First-principles data

## LTT La$_{2}$NiO$_{4}$
r2SCAN+DMFT at 600 K with no U on the anions results
threshold energy hν for an absorption coefficient of 5 per μm (insulator, DMFT): 3.7 eV
DMFT solar absorptance of a 200 nm film: 4 %
DMFT-calculated linear absorption coefficient for 633 nm light: 0.1 per μm
reflectivity at 633 nm (DMFT): 15 %

## Bi3FeO6 in Cmc21
PBEsol+DMFT at 600 K with no U on the anions results
threshold energy hν for an absorption coefficient of 5 per μm (insulator, DMFT): 2.3 eV
DMFT-calculated linear absorption coefficient for 633 nm light: 0.0 per μm
reflectivity at 633 nm (DMFT): 23 %
PM-state gap in the DMFT optical-response calculation: 2.1 eV
DMFT solar absorptance of a 200 nm film: 25 %

## pyrochlore Lu$_{2}$V$_{2}$O$_{7}$ in Fd$\bar{3}$m, #227
r2SCAN+DMFT at 600 K with no U on the anions results
threshold energy hν for an absorption coefficient of 5 per μm (insulator, DMFT): 2.8 eV
DMFT solar absorptance of a 200 nm film: 33 %
DMFT-calculated linear absorption coefficient for 633 nm light: 1.2 per μm
reflectivity at 633 nm (DMFT): 18 %

## α-VO(SO$_{4}$)
r2SCAN+DMFT at 600 K with no U on the anions results
threshold energy hν for an absorption coefficient of 5 per μm (insulator, DMFT): 4.4 eV
DMFT solar absorptance of a 200 nm film: 7 %
DMFT-calculated linear absorption coefficient for 633 nm light: 0.5 per μm
reflectivity at 633 nm (DMFT): 11 %
PM-state gap in the DMFT optical-response calculation: 1.3 eV

## PbVO$_{3}$ in Imma, #74
r2SCAN+DMFT at 600 K with no U on the anions results
threshold energy hν for an absorption coefficient of 5 per μm (insulator, DMFT): 1.3 eV
solar absorptance α$_{s}$ of the 200 nm insulating film (DMFT): 61 %
DMFT-calculated linear absorption coefficient for 633 nm light: 8.4 per μm
reflectivity at 633 nm (DMFT): 19 %